Computed values

optB86b-vdW run on Bi2Ca4Te3Br2 in P-3m1 finished: magnetization M = 0.00 μB/atom
r2SCAN meta-GGA run on Al9Ir3La2 in Cmcm finished: magnetization M = 0.00 μB/atom
r2SCAN+rVV10 run on Cs2AgAuBr6 in I4/mmm finished: magnetization M = 0.00 μB/atom
r2SCAN meta-GGA run on Ni2CeRbAs2 in P-3m1 finished: magnetization M = 0.00 μB/atom
rev-vdW-DF2 run on lithium hexafluorohafnate (Li2HfF6) in P-31m finished: magnetization M = 0.00 μB/atom
DFT (PBE) run on Au4CaLi2 in I4/mmm finished: magnetization M = 0.00 μB/atom
r2SCAN+rVV10 run on Sc2Ba3H2O5 in I4/mmm finished: magnetization M = 0.00 μB/atom
r2SCAN meta-GGA run on LaHoO2Te in P4/nmm (remark: 4f moments left out) finished: magnetization M = 0.00 μB/atom
HSE06 hybrid DFT run on Pb5Ta4O15 in P-3m1 finished: magnetization M = 0.00 μB/atom
r2SCAN meta-GGA run on BeNa2KF5 in I4/mcm finished: magnetization M = 0.00 μB/atom
DFT (PBE) run on Au2YSi2 in I4/mmm finished: magnetization M = 0.00 μB/atom
r2SCAN meta-GGA run on AlBaSi in P2_13 finished: magnetization M = 0.00 μB/atom